Computed values

We ran r2SCAN+SOC + Boltzmann transport with a constant mean free path on Zr$_7$P$_4$ [C2/m] (r²SCAN geometry, b < c < a setting) (remark: not checked against measurements) and found that its transverse orbital magnetoresistance Δρ/ρ (averaged over three axes, with field times mean free path at 100 T nm) is 3.9 %, its transverse orbital magnetoresistance Δρ/ρ (averaged over three axes, with field times mean free path at 1000 T nm) is 92 %, its longitudinal orbital magnetoresistance Δρ/ρ (averaged over three axes, with field times mean free path at 100 T nm) is 1.9 % and its longitudinal orbital magnetoresistance Δρ/ρ (averaged over three axes, with field times mean free path at 1000 T nm) is 31 %.

We ran PBEsol + Boltzmann transport with a constant mean free path on Sc$_2$Ni$_2$Sn [P4/mbm] (r²SCAN geometry) (remark: not checked against measurements) and found that its transverse orbital magnetoresistance Δρ/ρ (averaged over three axes, with field times mean free path at 100 T nm) is 0.99 %, its transverse orbital magnetoresistance Δρ/ρ (averaged over three axes, with field times mean free path at 1000 T nm) is 28 %, its longitudinal orbital magnetoresistance Δρ/ρ (averaged over three axes, with field times mean free path at 100 T nm) is 0.39 % and its longitudinal orbital magnetoresistance Δρ/ρ (averaged over three axes, with field times mean free path at 1000 T nm) is 6.9 %.

We ran r2SCAN+SOC + Boltzmann transport with a constant mean free path on La$_4$MgIr [F-43m] (r²SCAN geometry) (remark: not checked against measurements) and found that its transverse orbital magnetoresistance Δρ/ρ (averaged over three axes, with field times mean free path at 100 T nm) is 3.4 %, its transverse orbital magnetoresistance Δρ/ρ (averaged over three axes, with field times mean free path at 1000 T nm) is 92 %, its longitudinal orbital magnetoresistance Δρ/ρ (averaged over three axes, with field times mean free path at 100 T nm) is 1.2 % and its longitudinal orbital magnetoresistance Δρ/ρ (averaged over three axes, with field times mean free path at 1000 T nm) is 14 %.

We ran r2SCAN + Boltzmann transport with a constant mean free path on orthorhombic WP$_2$ (after r2SCAN structural relaxation, unit cell with a < c < b) (remark: not checked against measurements) and found that its transverse orbital magnetoresistance Δρ/ρ (averaged over three axes, with field times mean free path at 100 T nm) is 0.53 %, its transverse orbital magnetoresistance Δρ/ρ (averaged over three axes, with field times mean free path at 1000 T nm) is 28 %, its longitudinal orbital magnetoresistance Δρ/ρ (averaged over three axes, with field times mean free path at 100 T nm) is 0.084 % and its longitudinal orbital magnetoresistance Δρ/ρ (averaged over three axes, with field times mean free path at 1000 T nm) is 4.7 %.

We ran HSE06 + Boltzmann transport with a constant mean free path on SrAuCd [Pnma] (r²SCAN geometry, b < a < c setting) (remark: not checked against measurements) and found that its transverse orbital magnetoresistance Δρ/ρ (averaged over three axes, with field times mean free path at 100 T nm) is 2.8 %, its transverse orbital magnetoresistance Δρ/ρ (averaged over three axes, with field times mean free path at 1000 T nm) is 56 %, its longitudinal orbital magnetoresistance Δρ/ρ (averaged over three axes, with field times mean free path at 100 T nm) is 1.4 % and its longitudinal orbital magnetoresistance Δρ/ρ (averaged over three axes, with field times mean free path at 1000 T nm) is 21 %.

We ran LAK + Boltzmann transport with a constant mean free path on Ga [Cmcm] (after r2SCAN structural relaxation, unit cell with a < c < b) (remark: not checked against measurements; the lattice has imaginary phonons at 295 K in one or more functionals) and found that its transverse orbital magnetoresistance Δρ/ρ (averaged over three axes, with field times mean free path at 100 T nm) is 0.78 %, its transverse orbital magnetoresistance Δρ/ρ (averaged over three axes, with field times mean free path at 1000 T nm) is 24 %, its longitudinal orbital magnetoresistance Δρ/ρ (averaged over three axes, with field times mean free path at 100 T nm) is 0.32 % and its longitudinal orbital magnetoresistance Δρ/ρ (averaged over three axes, with field times mean free path at 1000 T nm) is 9.2 %.

When A15 Nb3Si [Pm-3n] (r2SCAN structure) is calculated with LAK + Boltzmann transport with a constant mean free path (remark: not checked against measurements; the lattice has imaginary phonons at 295 K in one or more functionals), the transverse orbital magnetoresistance Δρ/ρ (averaged over three axes, with field times mean free path at 100 T nm) is 2.9 %, the transverse orbital magnetoresistance Δρ/ρ (averaged over three axes, with field times mean free path at 1000 T nm) is 52 %, the longitudinal orbital magnetoresistance Δρ/ρ (averaged over three axes, with field times mean free path at 100 T nm) is 1.3 % and the longitudinal orbital magnetoresistance Δρ/ρ (averaged over three axes, with field times mean free path at 1000 T nm) is 19 %.

When LaPd$_2$Al$_3$ [P6/mmm] (r²SCAN geometry) is calculated with HSE06 + Boltzmann transport with a constant mean free path (remark: not checked against measurements), the transverse orbital magnetoresistance Δρ/ρ (averaged over three axes, with field times mean free path at 100 T nm) is 3.3 %, the transverse orbital magnetoresistance Δρ/ρ (averaged over three axes, with field times mean free path at 1000 T nm) is 62 %, the longitudinal orbital magnetoresistance Δρ/ρ (averaged over three axes, with field times mean free path at 100 T nm) is 1.2 % and the longitudinal orbital magnetoresistance Δρ/ρ (averaged over three axes, with field times mean free path at 1000 T nm) is 17 %.